Simulation summary

## CdHg3Mg2O6 [P1]
revTPSS results
remark: doubtful: it includes the strain energy of another functional's geometry
energy of mixing from Hg2MgO3 and Cd2MgO3 in the Cmc21 structure: -0.922 meV/atom

## CdHgMgO3 [Cc]
DFT-LDA results
remark: doubtful: it includes the strain energy of another functional's geometry
energy of mixing from Hg2MgO3 and Cd2MgO3 in the Cmc21 structure: -1.853 meV/atom